DFT results

TiFe4Pt (F-43m, #216); DFT-r2SCAN; interband ε2 at 3 eV 16; interband ε2 at 5 eV 7.8
Mg3Ir3Cu2B (P-62m, #189), 193Ir Mössbauer effect; DFT-r2SCAN; Ir isomer shift δ (vs. Ir metal) -0.23 mm/s
C20H14N2O2 (P2_1/c, #14); r2SCAN+rVV10; Bader volume averaged over C sites 10.4 Å³; Bader volume averaged over H sites 6.2 Å³; Bader volume averaged over O sites 16.4 Å³; Bader volume averaged over N sites 15.6 Å³
Sr5Ge3 (I4/mcm); DFT-r2SCAN; interband ε2 at 3 eV 12; interband ε2 at 5 eV 5.4
C10H14CoN4O8 (P-1); r2SCAN+rVV10; formation energy per atom -0.56 eV per atom
SmTb2YN4 (P2/m, #10); DFT-r2SCAN (remark: 4f levels left out); calculated energy band gap 0.32 eV
Mg6Ag2Ga (Immm); DFT-r2SCAN; Bader volume averaged over Mg sites 9.2 Å³; Bader volume averaged over Ag sites 41.5 Å³; Bader volume averaged over Ga sites 46.2 Å³
SrAg(HF2)F4 (P-1); DFT-r2SCAN; valence-band separation Ev1 − Ev2 0.12 eV
NiRhO4 (P2/m, #10); r2SCAN+U; product of resistivity and electron mean free path along the least favourable axis 24.8 ×10⁻¹⁶ Ω m²; degree of spin polarization of the current -37 %
Ca2AgIn8 (P4/mmm, #123); DFT-r2SCAN; avg. Bader charge (Ca) 1.30 e; avg. Bader charge (Ag) -0.56 e; avg. Bader charge (In) -0.25 e
Sn3AsTeSe (P2_1/m, #11); r2SCAN+rVV10; reflectance (λ = 450 nm) 62 %; reflectance (λ = 550 nm) 61 %; reflectance (λ = 633 nm) 56 %; reflectance (λ = 650 nm) 56 %
Bi14O20(SeO4) (P1, #1); r2SCAN shifted to the HSE06 gap with spin–orbit coupling; index of refraction at 589 nm along a principal axis tilted 9° from b 2.40; refractive index n at 7° from [100] (λ = 589 nm) 2.40; n(589 nm) nearly ⊥ ab 2.42
YPt4Au8 (I4/mmm); DFT-r2SCAN; absorption cross section per unit volume of a small sphere in water from 400 to 700 nm 18 μm²/μm³; absorption cross section per unit volume of a small sphere in water from 700 to 1350 nm 5.5 μm²/μm³
NH4YbP2O7 (P21/c); DFT-r2SCAN; electron occupation of the 4f subshell per ytterbium atom 13; DOS-weighted average of E − E_VBM over occupied Yb 4f states -1.25 eV; electron occupation of the 3p subshell per phosphorus atom 1.1; DOS-weighted average of E − E_VBM over occupied P 3p states -5.36 eV; electron occupation of the 2p subshell per oxygen atom 5.0; DOS-weighted average of E − E_VBM over occupied O 2p states -2.97 eV
TaVMo2 (P4/mmm, #123); DFT-r2SCAN; interband ε2 at 3 eV 22; interband ε2 at 5 eV 17
CdVSbO6 (P-31c); DFT-HSE06; calculated minimum direct energy gap 3.12 eV; calculated band gap including spin-orbit coupling 2.92 eV; calculated smallest same-k valence-to-conduction gap with SOC 3.11 eV
InSnSe (P-3m1, #164); r2SCAN+rVV10; g(EF) 0.066 per eV per atom
Cs2NpSe2Br2 (I4/mmm, #139); r2SCAN+rVV10; Np spin moment magnitude (with SOC) 2.85 Bohr magnetons
ThRh2Ge2 (I4/mmm, #139); DFT-r2SCAN; bulk modulus K 160 GPa
MnGaICl4 (C2/m, #12); r2SCAN+U+rVV10; V/N 30.3 Å^3/atom
Na3LiZnRuO6 (C2, #5); DFT-r2SCAN; energy above the ground-state hull 21 meV atom⁻¹; cohesive energy per atom 4.04 eV per atom; calculated density 4.46 g/cm^3
Hf2CSb (R-3m); DFT-r2SCAN; avg. Bader charge (Hf) 1.69 e; avg. Bader charge (C) -2.30 e; avg. Bader charge (Sb) -1.09 e
ThFe2Al10 (Cmcm, #63); DFT-r2SCAN (remark: metallic, and in good metals electrons carry most of the heat); bulk/shear modulus ratio 1.21; longitudinal sound velocity vL 6.53 km/s; transverse speed of sound 4.10 km/s; average sound velocity 4.51 km/s; Debye temperature TD 536 K; κ_min 1.3 W m⁻¹ K⁻¹
Hg2Sn3S8 (C2/m, #12); r2SCAN+rVV10; V/N 23.1 Å^3/atom